Computed values

Calculations on Zn substituting for Al (site 1 of 2) in Ti3TaAl4 (C2/m) (1 in 16) with TM yield a density of electronic states g(E) within roughly 0.4 eV on either side of the Fermi level of 0.752 states/eV per atom.

With GGA-PBEsol, we obtain for MgMnAu2 (Fm-3m, #225) a formation energy per atom of -0.3 eV atom⁻¹.

With HISS, we obtain for a (100)-oriented slab of NbMo2Al8 (about 14 Å thick (on the ordered crystal's own axes)) a density of electronic states g(E) within roughly 0.2 eV on either side of the Fermi level of 0.158 states/eV per atom.

Calculations on a neutral O vacancy in La3GaO (C2/m) (30-atom cell, from the pure elements) with LDA (remark: doubtful: it includes the strain energy of another functional's geometry) yield a formation energy of 6.2 eV.

With LDA, we obtain for phosphorus-site silicon (Si_P) in CsNaCuP (P21/m, #11) (1 in 8) (remark: doubtful: the moment doesn't fit the electron count, so bands are partly filled on this k-mesh) a total magnetization of the cell of 0.749 μB and a max. atomic spin moment ms of 0.361 μB.

With PET-MAD-S 1.6 (machine-learned potential), we obtain for the Mg4Rh2Ag3(10-10) surface (P-3m1, #164) (7.7 Å film) a surface energy per unit area of 1.5 J/m2.

With SOGGA, we obtain for the (100) surface of La4CoBi2 (I4/mmm) (9.9 Å film) an E_vac − EF of 2.8 eV.

Calculations on TiNi5Cu2 (I4/mmm, #139) with GGA-PBEsol yield a density of electronic states g(E) within roughly 0.4 eV on either side of the Fermi level of 0.869 states/eV per atom.

Calculations on a neutral Ta vacancy in TaNb2SiC4 (P3m1) (32-atom cell, from the pure elements) with LDA (remark: doubtful: it includes the strain energy of another functional's geometry) yield a formation energy of 4.5 eV.

Calculations on strontium-site barium (Ba_Sr) in SrMg2Pd (Cmcm, #63) (1 in 8) with HSE06 yield a density of electronic states g(E) within roughly 0.4 eV on either side of the Fermi level of 0.476 states/eV per atom.

Calculations on a neutral vacancy on the gallium sublattice (V_Ga) (site 7 of 7) in Ga7P4As2Sb (Cm, #8) (42-atom cell) with vdW-DF2 yield a max. atomic spin moment ms of 0.147 μB.

Calculations on WB (C2/c, #15) with r²SCAN yield a cell parameter a of 3.163 angstrom, a b of 8.455 angstrom and a c lattice constant of 3.094 angstrom.

Calculations on arsenic-site selenium (Se_As) in Ga2AsSb (I-42d, #122) (1 in 8) with SevenNet-l3i5 (machine-learned potential) yield a substitutional energy of -0.1 eV.

Calculations on a neutral vacancy on the thallium sublattice (V_Tl) in TlGeF2Br (P-1, #2) (30-atom cell) with HSE06 yield a calculated max. energy gap near EF of 2.289 eV, a calculated gap between the highest occupied and lowest unoccupied levels of 1.482 eV, a total magnetization of the cell of 1 μB and a max. atomic spin moment ms of 0.189 μB.

Calculations on the (010) surface of SnPtO4 (Cmmm) (6.6 Å film) with r2SCAN+D3(BJ)-ATM yield a surface energy per unit area of 1.3 J/m2.

With GGA-PBEsol, we obtain for a (001)-oriented slab of ScTiIr (about 8 Å thick (on the ordered crystal's own axes), with Y for the outermost Sc) a net magnetic moment μ of 0.1 μ_B/atom.

With HSE06, we obtain for VW3 (Fm-3m, #225) a density of electronic states g(E) within roughly 0.2 eV on either side of the Fermi level of 0.315 states/eV per atom and an average band velocity magnitude at EF of 8.796 10⁵ m/s.

With rev-vdW-DF2, we obtain for a neutral vacancy on the tellurium sublattice (V_Te) (site 3 of 3) in Cd8S5Te3 (Cm, #8) (32-atom cell) a calculated max. energy gap near EF of 0.330 eV and a calculated gap between the highest occupied and lowest unoccupied levels of 0.330 eV.

Calculations on NbCr6SnGe5 (P-6m2, #187) with SCAN yield a density of electronic states g(E) within roughly 0.4 eV on either side of the Fermi level of 0.837 states/eV per atom.

Calculations on Ta5Ge (Cmmm, #65) with r²SCAN yield a formation energy per atom of -0.1 eV atom⁻¹.

Calculations on the Pd4AuIn(0 1 0) surface (C2/m, #12) (7.8 Å film) with MVS yield an E_vac − EF of 4.7 eV.

Calculations on Ti2SnN (R3m, #160) with r²SCAN yield a formation energy per atom of -1.2 eV atom⁻¹.

With HSE06, we obtain for silicon-site germanium (Ge_Si) (site 2 of 2) in BaSi2 (C2/m, #12) (1 in 16) (remark: doubtful: the average over energy may be far from the value at the Fermi level itself, and can even change the other way) a density of electronic states g(E) within roughly 0.4 eV on either side of the Fermi level of 0.302 states/eV per atom.

Calculations on the Ti2Pt2In(1 0 0) surface (P4/mbm, #127) (7.4 Å film) with vdW-DF-C09 yield a density of electronic states g(E) within roughly 0.2 eV on either side of the Fermi level of 1.005 states/eV per atom.

Calculations on Zr3Cu4Ge2 (P31m, #157) with MS-PBEl yield a density of electronic states g(E) within roughly 0.4 eV on either side of the Fermi level of 0.369 states/eV per atom.

Calculations on NbNiAs (Pnma, #62) with SevenNet-l3i5 (machine-learned potential) yield a formation energy per atom of -0.5 eV atom⁻¹.

With r2SCAN+rVV10, we obtain for the (10-10) surface of Ni2Si (P-62m) (16.6 Å film) an E_vac − EF of 5.1 eV. In experiments on Ni2Si (Pnma), the work function is 4.94 eV.

Calculations on Ga substituting for Ti in Ba2ZrTiO6 (Fm-3m) (1 in 4) with r²SCAN (remark: doubtful) yield a total magnetization of the cell of 0.331 μB and a max. atomic spin moment ms of 0.032 μB.

With LDA, we obtain for the SnGe3(1 0 0) surface (C2, #5) (4.2 Å film, hydrogen-capped) (remark: doubtful: it includes the strain energy of another functional's geometry) an excess energy per unit surface area vs. the bulk and free H2 molecules of 0.217 J/m2.

Calculations on the Fe5Co3Pt2(1 1 0) surface (P4/mmm, #123) (7.7 Å film) with r²SCAN yield a net magnetic moment μ of 2.2 μ_B/atom.

With HSE06, we obtain for zinc-site indium (In_Zn) (site 1 of 3) in Hg2Zn3Se3Te2 (Cm, #8) (1 in 9) a calculated max. energy gap near EF of 0.618 eV and a calculated gap between the highest occupied and lowest unoccupied levels of 0.000 eV.

With MS-B86bl, we obtain for a neutral vacancy on the tin sublattice (V_Sn) (4-fold site) in Au4In3Sn2Sb (P3m1, #156) (30-atom cell, from the pure elements) (remark: doubtful: it includes the strain energy of another functional's geometry) a formation energy of 0.9 eV.